Simulation summary

PBEsol+DMFT gives a (0 0 1) slab of Ta2Ti3C5 in Immm (slab thickness = 7.7 Å) a theoretical band gap Eg of 0.00 eV.

HISS predicts that In4GaP4As in Imm2 has a theoretical band gap Eg of 1.67 eV.

TPSS gives TiNbRuAl5 in P4/mmm a theoretical band gap Eg of 0.00 eV.

HISS gives a thin (10-10)-oriented layer of Hf6CuTe2 (slab thickness of about 13 Å, surface indexed in the ordered cell) a theoretical band gap Eg of 0.00 eV.